Calculated properties

Within PBEsol, Au₃TaSeTe₃ (space group R3m) is found to have a Debye temperature from elastic constants of 152.4 K.

KYIn₂I₂Cl₄ (space group P1) was studied in PET-OMAD-S (machine-learned potential), where its Debye temperature from elastic constants equals 103.1 K.

Within GFN1-xTB (tight binding), Sn₂GeSi (space group C2/m) is found to have a Debye temperature from elastic constants of 242.3 K.

CdHg₂Se₃ (space group Cmc2₁) was studied in MACE-MPA-0+D3(BJ) (machine-learned potential), where its Debye temperature from elastic constants equals 131.8 K.